## HBr-modified Si(100) (5.1 HBr nm⁻² added to the bare p(2×2) buckled-dimer surface), recoil ejection of Br from the surface, bromine at the very top of the slab, attached through 1 Br–Si bond, recoiling perpendicularly outward, 0 K, 1.18 nm² cell
r2SCAN results
remark: this method missed its lab check on differences between elements' cohesive energies
rigid dissociation energy for loss of neutral Br (no atoms relaxed): 3.69 eV

## α-cristobalite SiO2(101) with 4.9 Si-H per nm², recoil ejection of SiH from the surface, SiH recoiling as a unit along the outward normal, bound to the surface by 3 Si–O bonds, its Si initially 1.35 Å below the uppermost atom, 1.63 nm² supercell at 0 K
PBEsol on r2SCAN geometries results
remark: not checked against measurements
frozen-fragment dissociation energy for loss of neutral SiH: 16.53 eV

## surface obtained by adding 16.8 F atoms per nm² to the bare (100) face of TiN, recoil ejection of F from the surface, fluorine at the very top of the slab, attached through 1 F–Ti bond, recoiling perpendicularly outward, 0 K, 0.71 nm² cell
PBEsol on r2SCAN geometries results
remark: not checked against measurements
rigid dissociation energy for loss of neutral F (no atoms relaxed): 5.72 eV

## bare amorphous HfO2, recoil ejection of O from the surface, T = 0 K, cell area A = 1.19 nm², outward recoil ⊥ surface, outermost O bound to 2 substrate Hf atoms
r2SCAN+rVV10 on r2SCAN geometries results
remark: not checked against measurements; a learned potential made the glass
rigid dissociation energy for loss of neutral O (no atoms relaxed): 9.62 eV